compound & space group & case & method & remark & result & lab value \\
\hline
K₃Ta₂NbO₉ & Cmmm & neutral F interstitial defect, 30-atom cell & r²SCAN & - & net magnetic moment of the simulation cell (spin only) 1 Bohr magnetons; maximum local spin moment 0.692 Bohr magnetons & - \\
SnSe₅ & C2/m & free-standing 2D crystal, 2 layers & HSE06+D3 & - & calculated band gap 1.07 eV & - \\
In₄AlAsSb₄ & Imm2 & (010)-oriented surface, 9.0 Å film & HSE06 & - & mean NN distance 2.721 Å; film thickness measured between the outermost atomic centers 8.048 Å; separation of the closest pair of atoms 2.613 Å & - \\
Ag₂In₂SiSe₆ & Cc & - & HSE06 & - & calculated largest gap near EF 1.473 eV; calculated HOMO-LUMO energy gap ΔEHL 1.473 eV & optical gap = 1.68 eV (single crystal, 300 K) \\
Mg₂AgGaS₄ & I4̄2m & (100)-oriented surface, 11.4 Å film & r²SCAN & - & ionization potential 6.49 eV & - \\
In₆Ga₂TeSe₇ & Cm & free-standing 2D crystal, 1 layer & rVV10 & - & ΔHf -0.39 eV atom⁻¹ & - \\
ScAu₄Zn₃ & P4/mmm & neutral Au vacancy, 32-atom cell & PBEsol & - & D(E) averaged from about 0.4 eV below to about 0.4 eV above EF 0.375 states/eV per atom & - \\
Mg₄Rh₇As₆ & Im3̄m & neutral As vacancy, 34-atom cell & LDA & - & D(E) averaged from about 0.4 eV below to about 0.4 eV above EF 0.368 states/eV per atom & - \\
Pb3Sn2S3Se2 & I4mm & - & sX-LDA & - & calculated smallest valence-to-conduction band gap at the same k-point 0.335 eV & - \\
Li₄Si₂Se₃S₃ & P1 & - & PBEsol & - & directionally averaged hole effective mass (harmonic mean) 0.893 mₑ; GH 13.23 GPa; Young's modulus E in the Hill approximation 35.26 GPa; maximum zone-centre vibrational frequency of the computational cell 552.1 cm^-1; mixing energy relative to Li₂SiS₃ and Li₂SiSe₃ in the Cmc21 structure 5.079 meV/atom; polycrystalline Poisson's ratio ν (Hill average) 0.333 & - \\
Ta2WRu & Fm-3m & neutral Ru-on-W antisite, 32-atom cell & PBEsol & - & D(E) averaged from about 0.4 eV below to about 0.4 eV above EF 0.512 states/eV per atom & - \\
MoVS₃Te & P6̄m2 & neutral antisite S on the Te sublattice, 36-atom cell & rVV10 & - & D(E) averaged from about 0.4 eV below to about 0.4 eV above EF 0.377 states/eV per atom; spin polarization near EF -29.83 %; net magnetic moment of the simulation cell (spin only) 4.695 Bohr magnetons; maximum local spin moment 0.753 Bohr magnetons & - \\
Ag9Cu & Pmmm & (110) surface, 4.6 Å film & HSE12s & doubtful: it includes the strain energy of another functional's geometry & surface energy γ 0.76 J m⁻² & - \\
SnSb₂Te₄ & R3̄m & Ti-on-Sn substitution, 1 in 4 & PBEsol+SOC & doubtful: the moment doesn't fit the electron count, so bands are partly filled on this k-mesh & net magnetic moment of the simulation cell (spin only) 1.624 Bohr magnetons; maximum local spin moment 1.076 Bohr magnetons; largest single-atom μ_orb (magnitude) 0.150 Bohr magnetons & - \\
Sr2Pt4Ga3Sn & P-4m2 & Ge substituting for Sn, 1 in 4 & MACE-MPA-0 (machine-learned potential) & - & energy of substitution -0.12 eV & - \\
In₂PAs & Pca2₁ & (100)-oriented surface, 3.6 Å film & r2SCAN+SOC & - & electron affinity (EA) 3.59 eV & - \\
Fe₂Co₃Ni₄ & C2/m & (001)-oriented surface, 10.5 Å film & HISS & - & calculated band gap 0.00 eV & - \\
Pt₂NiAl₃ & R3m & neutral Al self-interstitial, 24-atom cell, from the pure elements & PBEsol & doubtful: a reported test of magnetic order or of stability may not show what is said of it & E_form -2.68 eV & - \\
FePt₂ & I4/mmm & (001)-oriented surface, 17.0 Å film & PBEsol & - & net magnetic moment μ 1.23 μ_B/atom & - \\
Ti4NiCu & P4/mmm & Co substituting for Ni, 1 in 4 & r²SCAN & - & energy of substitution 0.20 eV & - \\
Ti₂Sn₃S₆Se₄ & C2/m & free-standing 2D crystal, 1 layer & LDA & - & D(E) averaged from about 0.2 eV below to about 0.2 eV above EF 0.163 states/eV per atom & - \\
tetragonal YC₂ & I4/mmm & Nb-on-Y substitution, 1 in 8 & PBEsol & - & energy of substitution 2.26 eV & - \\
Li₂IrCl₆ & R3̄ & - & vdW-DF & doubtful: the smearing may have much effect on the result & net magnetic moment μ 0.05 μ_B/atom & - \\
Ca₄GeS₅ & - & film, in (100) orientation,, about 9 Å thick (on the ordered crystal's own axes) & HSEsol & - & calculated smallest valence-to-conduction band gap at the same k-point 3.136 eV & - \\
Ta₈Ru & I4/mmm & (110)-oriented surface, 13.8 Å film & rev-vdW-DF2 & - & calculated band gap 0.00 eV & - \\
Cd₅HgTe₆ & C2 & - & HSE06 & - & cell volume per atom 35.3 Å3/atom & - \\
SrMgZn₂Ge₂ & P3̄m1 & - & PBEsol & without LO-TO splitting & top zone-centre optical mode 224 cm^-1 & - \\
V7Ru & Im-3m & - & PBEsol & - & D(E) averaged from about 0.4 eV below to about 0.4 eV above EF 1.281 states/eV per atom & - \\
La₄HfTi₂O₁₂ & R3̄ & - & HSE06 & - & mixing energy relative to La₄Ti₃O₁₂ and La₄Hf₃O₁₂ in the R3̄ structure 10.58 meV/atom & - \\
TiTa6W5 & Immm & (001) surface, 13.6 Å film & HSE06 & doubtful: it includes the strain energy of another functional's geometry & surface energy γ 3.11 J m⁻² & - \\
V₃Se₄ & C2/m & (110)-oriented surface, 12.8 Å film & PBEsol & not the ground state & surface energy γ 0.95 J m⁻² & - \\
Y₉Al₃SO₂ & P3̄m1 & - & AM05 & doubtful: it includes the strain energy of another functional's geometry & mixing energy relative to Y₃AlO and Y₃AlS in the Pm3̄m structure 7.517 meV/atom & - \\